First-principles data

| Formula | Space group | Case | Theory | Volume per atom [Å^3/atom] |
|---|---|---|---|---|
| Co$_{5}$Cu | P$\bar{3}$m1 | ε$_{biax}$ = +1.6% in the (0001) plane | MACE-MPA-0 (machine-learned potential) | 11 |